When ZrSiC2 (R3m, rhombohedral) is calculated with DFT-PBEsol (remark: doubtful: the cell is unstable against strain in DFT), the elastic tensor component C11 is 283.1 GPa, the elastic tensor component C12 is 93.63 GPa, the elastic tensor component C13 is 96.89 GPa, the elastic tensor component C33 is 362.5 GPa and the elastic tensor component C44 is -18.34 GPa. We ran DFT-PBEsol on Zn3MgO4 (P3m1, trigonal) (+1% biaxial strain in the (11-20) plane, other dimensions held) and found that its electron effective mass is 0.19 m₀. We ran DFT (r2SCAN) on SnGeTe2 (C2/m, monoclinic) (+1.5% biaxial strain in the (100) plane) and found that its average volume per atom is 30.2 Å3/atom. We ran DFT-PBE on Zn2Mg2TeSe3 (Fmm2, orthorhombic) and found that its average volume per atom is 26.8 Å3/atom.